- CoIr3(111) surface [No. 12], terminated by CoIr3 over CoIr3: r²SCAN outer atoms move out from slab middle (Ir) -0.05 Å, outer atoms move out from slab middle (Co) -0.08 Å
- InSiS3(0001) surface [No. 162], terminated by 3 S over Si, from the bulk band edges: HSE06 electron affinity 4.59 eV
- MgO [Fm-3m], Sc migration by the vacancy mechanism, rock-salt, on Mg's site, paired with a vacancy of Mg, charge -1: r²SCAN migration barrier (in all three dimensions) 2.95 eV, top of the highest hop in which the guest moves 2.95 eV
- Y5Ir3 [No. 193], V_Ir^{0}, under iridium-rich conditions: r²SCAN formation energy 2.13 eV